Formula  Space group  Functional  Lowest ω_opt(Γ) (r2SCAN+U, < 0 if imaginary) [cm-1]  Highest zone-centre mode frequency from r²SCAN+U, neglecting LO–TO splitting [cm-1]  r2SCAN+U frequency of the lowest cell-doubling zone-boundary phonon (imaginary modes listed as negative) [cm-1]  Lowest phonon frequency ω_min in r2SCAN+U (negative if imaginary, otherwise set to 0) [cm-1]  Highest r2SCAN+U phonon frequency [cm-1]  Average vibrational frequency from r2SCAN with a Hubbard U correction [cm-1]
orthorhombic Sr₂Mn₂O₅ (strontium manganese oxide)  #55  harmonic phonons (r²SCAN+U, with PBEsol+U's Born charges)  86  646  56  0  732  312